Computed values

We ran r2SCAN on an O atom (bonded to 1 In and 2 Ga; 2.77 Å from the defect) at an O vacancy (charge 0; the missing O was bonded to 2 In and 1 Ga; nearest metals Ga at 1.6 Å, In at 1.8 Å, In at 2.4 Å, Ga at 3.3 Å and Zn at 3.4 Å) in amorphous InGaZnO4 (cooled at 3 K/ps) (remark: such values missed their lab check; a learned potential made the glass) and found that its ¹⁷O NMR quadrupolar coupling parameter C_Q is 4.86 MHz and its EFG asymmetry parameter η is 0.54. We ran LAK on r²SCAN geometries on an O atom (bonded to 3 In and 1 Zn; 2.99 Å from the defect) at interstitial H (charge -1; as H on metal; nearest metals Zn at 1.7 Å, In at 1.9 Å, Ga at 2.4 Å, Zn at 3.2 Å and In at 3.3 Å) in amorphous In-Ga-Zn-O (In:Ga:Zn = 3:1:2) (remark: such values missed their lab check; a learned potential made the glass; usually not the lowest form at this charge) and found that its ¹⁷O NMR quadrupolar coupling parameter C_Q is -1.15 MHz. When an O atom (bonded to 2 In, 1 Ga and 1 Zn at 1.88 to 2.17 Å) in amorphous In-Ga-Zn oxide (In:Ga:Zn = 2:1:1) (defect-free, quenched sample 1) is calculated with LAK on r²SCAN geometries (remark: such values missed their lab check; a learned potential made the glass), the ¹⁷O NMR quadrupolar coupling parameter C_Q is -3.38 MHz. We ran HSE06 on r²SCAN geometries on an O atom (bonded to 4 In; 3.99 Å from the defect) at an O vacancy holding one H (charge +1; as H on metal; the missing O was bonded to 3 In; nearest metals In at 2.2 Å, In at 2.2 Å, In at 2.3 Å, In at 3.8 Å and In at 3.8 Å) in non-crystalline In2O3 (remark: such values missed their lab check; a learned potential made the glass) and found that its ¹⁷O NMR quadrupolar coupling parameter C_Q is 2.56 MHz. We ran r2SCAN on an O atom (bonded to 2 In, 1 Ga and 1 Zn; 3.03 Å from the defect) at interstitial H (charge +1; as a hydroxyl; nearest metals Ga at 2.3 Å, Ga at 2.5 Å, Ga at 2.6 Å, In at 2.7 Å and In at 3.5 Å) in amorphous In-Ga-Zn-O (In:Ga:Zn = 2:2:1) (remark: such values missed their lab check; a learned potential made the glass; includes a lasting rearrangement of the glass) and found that its ¹⁷O NMR quadrupolar coupling parameter C_Q is -3.28 MHz and its EFG asymmetry parameter η is 0.74.